Calculated properties

HSE06+D3 gives C6H8FNO2 (P41, No. 76) a calculated direct gap E_g,dir of 7.015 eV.